Calculated properties

formula; space group; case; theory; remark; result
short-circuited capacitor of (001)-oriented monoclinic Hf0.5Zr0.5O2 (space group P21/c) with (0001)-oriented ruthenium electrodes; -; 8 cation planes thick, ordered alloy, clamped to the polar phase's lattice, twofold axis a along the polar phase's long axis, hcp Ru strained to fit the film, abrupt single-domain model; LDA on r2SCAN+rVV10 geometries; "not checked against measurements; the electrode is strained by up to 5.9%"; absolute value of the out-of-plane field Ez in the film 0.0 MV/cm
the aqueous cleavage of the Si-O bond of Si(OSiH3)(OH)2-OSiH3 (a cluster model of SiO2) by water; -; 3 further explicit waters, in pure water, associative path; DLPNO-CCSD(T)/CBS//B3LYP-D4 plus ωB97M-V/SMD solvation; this method missed its lab check; "Gibbs free energy barrier at 25 °C (largest rise from the reactants or any preceding minimum) 99.4 kJ mol⁻¹; log₁₀(k_TST/s⁻¹) per bond (pure H₂O, 25 °C) -4.6"
gas-phase dissociative ionization e⁻ + Mo(MeCp)(CO)2 → Mo(CO)2 + MeCp⁺ + 2 e⁻; -; -; B2GP-PLYP-D3(BJ)//ωB97X-D3(BJ); "not checked against measurements; a ground state's spin is unsure"; reaction threshold energy from thermochemistry at 0 K 12.49 eV
Mo(110), with half a layer of O in threefold hollows (2×1); -; "surface O atom (bonded to 3 Mo, and to Al of the adsorbate; 0.2 Å above the adsorbate-free surface's top heavy atom; one of 2 alike) beside reacted AlMe2(OiPr) (split into C4H10AlO (on Mo and O) and CH3 (on Mo)), coverage 0.89 per nm²"; RPBE ΔSCF on r2SCAN+rVV10 geometries; "its lab check passed, but had no case like this; other products may be lower"; O 1s binding energy (referenced to the Fermi level, calibrated to one measured line) 530.84 eV
gaseous CuCp(PMe3); -; name: (cyclopentadienyl)(trimethylphosphine)copper; binary-encounter-Bethe (BEB) theory on Hartree-Fock orbitals with an ωB97M-V threshold; "not checked against measurements; Hartree-Fock's electronic state may differ from DFT's"; "electron-impact TICS at 8 eV 0.489 Å²; electron-impact TICS at 10 eV 1.49 Å²; electron-impact TICS at 12 eV 2.50 Å²; electron-impact TICS at 15 eV 4.31 Å²; electron-impact TICS at 20 eV 8.77 Å²; electron-impact TICS at 30 eV 16.1 Å²"
InGaZnO4 in the amorphous state; -; "O atom (bonded to 3 Ga; 2.73 Å from the defect) at an O vacancy (charge 0; the missing O was bonded to 1 In, 2 Ga and 1 Zn; nearest metals In at 1.6 Å, Zn at 2.0 Å, Ga at 2.3 Å, Ga at 2.5 Å and Ga at 2.8 Å)"; HSE06 on r2SCAN geometries; "such values missed their lab check; a learned potential made the glass"; C_Q (e²qQ/h) of ¹⁷O 5.80 MHz
the reaction Ru(acac)* + H* → Ru* + Hacac* on Ru(10-15); -; Hacac: acetylacetone (enol), acac: acetylacetonate; RPBE//rev-vdW-DF2; this method puts whole depositions too far uphill; ΔE_rxn (species adsorbed separately) 0.41 eV
Si–O bond cleavage in SiH3–OSiH3 (hydrogen silsesquioxane cluster model) by HF with H3O⁺ in aqueous solution; -; reactants plus 3 explicit H2O, preformed etchant complex conc. 1 M, associative mechanism; PBE0-D3(BJ)/SMD//B3LYP-D4; this method missed its lab check; "ΔGRC relative to isolated reactants (T = 25 °C) 35.7 kJ mol⁻¹; ΔG(INT1, adduct) at 25 °C relative to separated reactants 55.3 kJ mol⁻¹; relative free energy at 25 °C of the adduct formed as the second intermediate, with the sum of the isolated reactants set to zero 30.1 kJ mol⁻¹; product-complex free energy at 25 °C, referenced to the free reactants 21.8 kJ mol⁻¹"
single platinum adatom at a close-packed step of Cu(100); -; -; transition-state theory on PBEsol with r2SCAN+rVV10's prefactor; "the same calculation in r2SCAN+rVV10 missed its lab check on barriers; the prefactor is assumed, and may be tenfold off"; "exchange rate per path for step descent at 25 °C 260 s⁻¹; exchange rate per path for step descent at 100 °C 27000 s⁻¹; exchange rate per path for step descent at 250 °C 5.1e+06 s⁻¹; exchange rate per path for step descent at 400 °C 9.5e+07 s⁻¹"
cubic NiSi2; Fm-3m, #225; germanium on the silicon site; PBEsol + defect scattering theory; "not checked against measurements; the real crystal may never be dilute in its defects; may not be converged with the cell's size"; Δρ0/c in the dilute limit 0.958 μΩ cm per at.%
NMe3 adsorbed on bare monoclinic WO3(001); -; intact molecule, surface coverage 0.92 nm^-2; ωB97M-V//r2SCAN+rVV10; -; E_slab+ads − E_slab − E_ads,free -1.20 eV
cubic Al; Fm-3m, #225; unsupported (111) film with a thickness of 0.69 nm, made, 3 layers of atoms, upper face decorated with ordered oxygen adatoms (7.3 nm⁻²), J ∥ [10-1], T = 300 K; PBEsol on rescaled r2SCAN geometries; not checked against measurements; "ballistic-limit G/W (chemical potential shift Δμ = -0.2 eV) 6.29 G₀/nm; ballistic-limit G/W (chemical potential shift Δμ = -0.1 eV) 6.17 G₀/nm; ballistic-limit G/W (chemical potential shift Δμ = +0.1 eV) 5.44 G₀/nm; ballistic-limit G/W (chemical potential shift Δμ = +0.2 eV) 4.96 G₀/nm"
Ta(CH3)3Cl2* → Ta(CH3)3Cl* + Cl* on the Si-terminated TaSi2(10-12) surface; -; -; r2SCAN+rVV10//rev-vdW-DF2; this method puts whole depositions too far uphill; ΔE_rxn (species adsorbed separately) -0.23 eV
polar orthorhombic Pca2_1 phase of HfO2 with 12.5% of its cations replaced by Y clustered on neighbouring sites and 3.12% of its O sites vacant for charge compensation; -; fully relaxed Hf28Y4O62 supercell, single-domain, x_1 along the long axis and x_3 along P, with P referenced to fluorite; r²SCAN; not checked against measurements; "piezoelectric charge constant d31 3.8 pm/V; piezoelectric charge constant d32 -5.5 pm/V; piezoelectric charge constant d15 3.4 pm/V; piezoelectric charge constant d24 11.2 pm/V"
4H-SiC; -; aluminum on the silicon site, 4H polytype, charge 0, spin 1/2, on the hexagonal site of Si, about C1 symmetry, nucleus: Si with 4 C at 1.86 to 1.90 Å, 1.86 Å from the atom with the most spin; HSE; "the cell is far too small for this state; sensitive to the k-mesh"; "atomic spin population (Voronoi partitioning) 0.004 electrons; s-orbital spin population in the atom's PAW sphere -0.002 electrons; net p-electron spin within the atom's projector augmented-wave sphere 0.002 electrons; integrated d spin density inside the atomic PAW sphere 0.006 electrons"
O atom loss from gaseous WO2 to form WO; -; -; ωB97M-V//ωB97X-D3(BJ); "not checked against measurements; spin-contaminated; a ground state's spin is unsure"; bond dissociation energy D_0 6.56 eV
BMe3 adsorbed on α-quartz SiO2(0001) with 9.7 geminal silanols per nm²; -; intact molecule, surface coverage 0.70 nm^-2; r2SCAN+rVV10; this method missed its lab check; E_slab+ads − E_slab − E_ads,free -0.38 eV
the gas-phase dissociation TeH(SiMe3) → Te(SiMe3) + H; -; -; B2GP-PLYP-D3(BJ)//ωB97X-D3(BJ); not checked against measurements; bond dissociation energy D_0 2.65 eV
the gas-phase reaction MeCpH → cyclo[C(CH2)CH2CHCHCH] + H; -; MeCpH: 1-methylcyclopentadiene; a collision-limit estimate on ωB97M-V//PBE0-D3(BJ) with Lindemann falloff; not checked against measurements; log10 of an upper bound on the rate constant in s⁻¹ at 300 °C, in 100 Pa of N2 -14.6
isolated Al adatom on cubic L1_2 Al3Li(111) with mixed Al/Li termination; -; outermost atoms shifted to the lowest-energy configuration found without enlarging the as-cut cell; RPBE + transition-state theory with r2SCAN vibrations; "the same calculation in r2SCAN missed its lab check on pure metals' adatoms; its lowest form is Al on Li's site plus Li adatom; this form of the face wouldn't be stable in equilibrium"; "log10 of the single-defect diffusivity in the [10-1] direction in cm² s⁻¹ at 300 °C -9.8; common logarithm of the surface mass-transport product δD (cm³/s) for diffusion along [10-1] in stoichiometric material at 100 °C -26.9; common logarithm of the surface mass-transport product δD (cm³/s) for diffusion along [10-1] in stoichiometric material at 300 °C -20.8; common logarithm of the surface mass-transport product δD (cm³/s) for diffusion along [10-1] in stoichiometric material at 400 °C -19.1"
bixbyite In2O3; Ia-3; Ga on In's site next to interstitial O, charge +2, C1 symmetry; r²SCAN; -; "average O–O bond length over 2 bonds to the defect O 1.449 angstrom; total magnetic moment (spin contribution) 0 μB"
free pair of neutral aluminum and xenon atoms; -; lowest-lying state found, measured from the free-atom dissociation limit; scalar-relativistic MP2; not checked against measurements; "pair potential V(r) at r = 2 Å 4.824 eV; pair potential V(r) at r = 2.2 Å 2.545 eV; pair potential V(r) at r = 2.4 Å 1.355 eV; pair potential V(r) at r = 2.6 Å 0.713 eV; pair potential V(r) at r = 2.8 Å 0.358 eV; pair potential V(r) at r = 3 Å 0.160 eV"
hydroxylated monoclinic HfO2 (-111) surface with 2.3 terminal OH/nm² and 2.3 bridging OH/nm²; -; etch step *Hf + *OH + HCl(g) + H2O(g) → *Hf-Cl + H2O(g) + H2O(g) (HCl turning OH into H2O, with H2O as the proton's relay), 1.31 nm² surface cell; rev-vdW-DF2//r2SCAN+rVV10; not checked against measurements; "E_coads of both molecules before reaction (negative if bound) -1.26 eV; ΔE (separated reactants → separated products) -0.10 eV; ΔE (separated reactants → separated products, best site) -0.41 eV; E(adsorbed products) − E(separated reactants) -2.44 eV"
the gas-phase reaction Hf(CH3O)3Cp + cyclo[NHSiH2NHSiH2] → Hf(NHSiH2NHSiH2(cyclo[CHCHCHCHCH]))(CH3O)3; -; "second reactant: a molecular model of a silazane ring of two Si; surface modeled: silicon nitride"; ωB97M-V//ωB97X-D3(BJ); another of the model's groups binds in the highest saddle, which may lie too low; "Eckart tunneling coefficient of the highest-lying transition state at 100 °C 1; Eckart tunneling coefficient of the highest-lying transition state at 200 °C 1; Eckart tunneling coefficient of the highest-lying transition state at 300 °C 1; Eckart tunneling coefficient of the highest-lying transition state at 400 °C 1"
orthorhombic Co2Si; -; -; optB88-vdW//rev-vdW-DF2; "a lower electronic state may exist; only collinear orders in a small cell were searched"; "total magnetization per formula unit 0.50 μB; largest site-resolved magnetic moment 0.34 μB"
gas-phase reaction TaF5 → TaF4 + F; -; -; RPBE//PBE0-D3(BJ); -; 298 K enthalpy of reaction 560.5 kJ mol⁻¹
(0001)-oriented wurtzite-type GaN between Mo-terminated MoN(0001) electrodes at zero bias; -; 8 cation planes thick, NiAs-type MoN strained to fit the film, single domain, planes counted from the interface that the polarization points away from; r2SCAN+rVV10; "not checked against measurements; an interface reacted"; "average atoms-in-molecules (AIM) charge per cation in cation layer 1 1.57 e; average atoms-in-molecules (AIM) charge per cation in cation layer 2 1.62 e; average atoms-in-molecules (AIM) charge per cation in cation layer 3 1.62 e; average atoms-in-molecules (AIM) charge per cation in cation layer 4 1.62 e; average atoms-in-molecules (AIM) charge per cation in cation layer 5 1.62 e; average atoms-in-molecules (AIM) charge per cation in cation layer 6 1.62 e"
c-Si; -; complex of zinc on a lattice site and arsenic on a lattice site, charge +1, spin 1, about C3v symmetry, nucleus: As with 3 Si at 2.39 Å and 1 Zn at 2.44 Å, part of the defect, 2.44 Å from the atom with the most spin; PBEsol on HSE06 geometries; "the ground state is unsure; probably depends on the cell's size; rough, as it's sensitive to the k-mesh; the isotropic part lacks core polarization; in a test radical the isotropic part was over 25% off the all-electron value"; "A_iso(⁷⁵As) -10.5 MHz; b(⁷⁵As) (anisotropic hf term, A∥ = a + 2b) -1.49 MHz"
diffusion of the Ti self-interstitial along the (101) twin boundary in C54 TiSi2; -; with a the shortest axis and c the longest; r²SCAN; "not checked against measurements; a path might leave an antisite behind; may depend on the cell's width"; "migration barrier along [010] 1.21 eV; lowest activation energy for migration along the boundary minus that in the bulk -0.11 eV; migration barrier in the easiest direction minus the bulk's, plus the segregation energy -0.07 eV"
gas-phase reaction YBr3 + NH3 → YBr2(NH2) + HBr; -; -; PBE0-D3(BJ); not checked against measurements; "molar enthalpy of reaction, Δ_rH_m, at 298 K 112.0 kJ mol⁻¹; reaction entropy change at 298 K, 1 bar 10 J/(mol K)"
amorphous Al2SiO5; -; reaction Al-O + H2O → Al-OH + H-O of one molecule with one Al-O bond, lowest found in a search over such bonds; r2SCAN+rVV10; "this method missed its lab check on reaction energies; a learned potential made the glass; the search is unsure in glasses with a metal; the attacked bond doesn't fully break"; product-state energy with the free molecule plus empty glass as the zero of energy (negative = more stable) -1.88 eV
reaction 2 Ir(EtCp)(cod)(g) + 9 Al(CH3)3(g) → Ir2Al9(s) + 57/2 C2H4(g) + 9/2 H2(g); -; cod: 1,5-cyclooctadiene; r2SCAN+rVV10//rev-vdW-DF2; this method missed its lab check, putting depositions too far uphill; "ΔEel for the reaction 14.54 eV; ΔG_rxn (200 °C, each gas at 1 bar) -0.56 eV; ΔG_rxn (300 °C, each gas at 1 bar) -3.40 eV; ΔG_rxn (400 °C, each gas at 1 bar) -6.20 eV"